Task: estimate the r2SCAN+rVV10 result for BiBaRbBr6 (P-31c, no. 163).
Answer: volume per atom 41 Å^3/atom